First-principles data

crystal & symmetry & system & method & result & experiment \\
\hline
Cs2Tl2PdSn2Te9 & No. 127 & - & hybrid DFT (HSE06) & theoretical fundamental gap including spin–orbit effects 1.24 eV & - \\
cubic perovskite barium titanium oxide & - & - & r²SCAN+rVV10 & theoretical density 6.13 g cm⁻³; energy relative to competing phases 5 meV atom⁻¹; E_coh per atom 6.62 eV/atom & density = 6 g/cm³ (cubic perovskite, approximate) \\
HfSi2 (hafnium disilicide) & No. 70 & (111) facet & DFT (r2SCAN) & surface energy 1.37 J m-2 & - \\
AlGe2Si2As & Pmn21 & - & r²SCAN+rVV10 & κ_ph,a (300 K, r2SCAN BTE) 54.98 W/(m·K); lattice thermal cond. κ_latt ∥ b (T = 300 K, r2SCAN, Boltzmann eq.) 31.29 W/(m·K); κ_L along c at 300 K (r2SCAN-BTE) 38.69 W/(m·K); r2SCAN BTE mean free path Λ_50 at 50% thermal conductivity accumulation at 300 K 567.6 nm; isotope-pure κ_ph at T = 300 K, averaged over directions (BTE, r2SCAN) 45.10 W/(m·K); four-phonon contribution to the total scattering rate of heat-carrying phonons at 300 K (BTE, r2SCAN) 7.2 % & - \\
W3Si2O13 & No. 2 & - & r²SCAN+U & bulk modulus K 44 GPa & - \\
La6PoO12 & No. 148 & - & DFT (r2SCAN) & net magnetization 0.00 μB per atom & - \\
BaYAlTiO6 (010) & No. 7 & - & DFT (r2SCAN) & surface energy 1.27 J m-2 & - \\
In4GaP5 & No. 36 & - & hybrid DFT (HSE06) & theoretical bandgap 1.65 eV & Ga0.2In0.8P (alloy, F-43m): band gap = 1.54 eV (single crystal, 300 K, direct, absorption) \\